Computed values

compound & space group & system & functional & remark & result \\
\hline
Zr₆C₂N(101) surface & No. 136 & 9.5 Å film & BEEF-vdW & - & work function 3.38 eV \\
MgAg₂Cu & - & (110) surface slab, about 11 Å thick & BEEF-vdW & - & work function 4.41 eV \\
CoPtCu & I4mm & - & PBEsol & - & a-axis lattice constant 2.671 Å; c lattice constant 10.48 Å; theoretical density 14.11 g/cc; average nearest-neighbour interatomic distance 2.524 Å; minimum distance between any two atoms 2.500 Å \\
B2 TmCd & - & - & LDA & - & total magnetic moment per atom 0.69 μB/atom \\
Nb₅Cr₄Fe & No. 123 & - & r²SCAN+rVV10 & - & total magnetic moment per atom 0.30 μB/atom \\
HfTi₂VSi₈ & No. 1 & - & HISS & - & average DOS within approximately ±0.4 eV of the Fermi level 0.237 states/eV per atom \\
Mg₂CdTeO₆ & No. 146 & neutral magnesium-site vacancy (site 2 of 2), 40-atom cell & r²SCAN & - & average outward displacement of the defect's nearest neighbors 0.147 Å; maximum displacement of a host atom from its unrelaxed position 0.189 Å \\
Ru₃CoAl₄ & No. 123 & gallium replacing cobalt, 1 in 4 & r²SCAN & - & a-axis lattice constant 2.990 Å; c lattice constant 11.69 Å; mean dopant–neighbour distance over the 8 closest atoms 2.671 Å; relative change in volume per atom 1.866 % \\
Zr₃Fe₂Rh & - & (110) surface slab, about 9 Å thick ({110} on the underlying cubic axes), with Ni for the outermost Fe & PBEsol & - & average DOS within approximately ±0.2 eV of the Fermi level 0.770 states/eV per atom; spin polarisation near the Fermi level 14.64 %; maximum atom-resolved spin moment 0.787 μB \\
Zr₄Ti₄Zn₄GaSi₃ & No. 23 & - & PBEsol & - & average DOS within approximately ±0.4 eV of the Fermi level 0.709 states/eV per atom; ΔE_mix vs. I4̄m2 ZrTiZnGa and I4̄m2 ZrTiZnSi -3.594 meV/atom \\
inverse perovskite Ca₃SnO & - & selenium replacing oxygen, 1 in 7 & SCAN+rVV10 & doubtful: it includes the strain energy of another functional's geometry & ΔE_sub 4.15 eV \\
TiNi₄P₂(001) surface & No. 136 & 3.5 Å film & r²SCAN & - & average nearest-neighbour interatomic distance 2.249 Å; separation of the film's two opposite outermost atomic planes 2.001 Å; minimum distance between any two atoms 2.205 Å \\
Ti₂CoAl & No. 160 & - & PBEsol & - & a-axis lattice constant 2.846 Å; c lattice constant 24.93 Å; theoretical density 5.175 g/cc; average nearest-neighbour interatomic distance 2.545 Å; minimum distance between any two atoms 2.448 Å \\
TiTa₄NbC₆ & No. 25 & tin replacing niobium, 1 in 4 & optB86b-vdW & doubtful: it includes the strain energy of another functional's geometry & ΔE_sub 5.29 eV \\
NaTlCdTe₂ & No. 12 & indium replacing cadmium, 1 in 6 & HSE06 & - & computed largest energy gap near the Fermi level 0.750 eV; computed E_LUMO − E_HOMO 0.000 eV \\
V3Mo3Sn2 & R32 & neutral V vacancy, 32-atom cell & HSE06 & - & average DOS within approximately ±0.4 eV of the Fermi level 0.476 states/eV per atom \\